Simulation summary

Task: estimate the r2SCAN result for Rh<sub>5</sub>PtB<sub>2</sub> (space group #31).
Answer: maximum on-site magnetic moment 0.41 μB, saturation magnetization 0.25 T, absolute DOS spin polarization at E<sub>F</sub> 2 % and FM stabilisation energy against the most favourable competing order 3 meV per magnetic atom

Q: What does HSE06 give for Ho(OH)3 (space group Imm2) (remark: 4f levels left out)?
A: The theoretical electronic band gap is 6.26 eV.